With HSE12, we obtain for Mg6MnO8 in Fm-3m a calculated widest band gap in the vicinity of the Fermi level of 4.639 eV, a calculated energy of the lowest unoccupied state relative to the highest occupied state of 4.639 eV and a largest on-site spin moment of 2.841 μ_B. With r2SCAN, we obtain for a rhombohedral In5N2PAs2(11-20) slab in No. 160 (3.9 Å thick film) a mean NN distance of 2.308 angstrom, a slab thickness between the outermost nuclei of 3.163 angstrom and a minimum distance between any two atoms of 2.053 angstrom.